{"compound": "intermetallic W₃Al", "space_group": "Pm3̄n", "method": "DFT-PBE", "density [g/cc]": 15.38, "E_hull (compound itself excluded from the hull) [meV atom⁻¹]": -12, "cohesive energy (E_coh) [eV per atom]": 7.22, "D(E_F) [per eV per atom]": 0.42}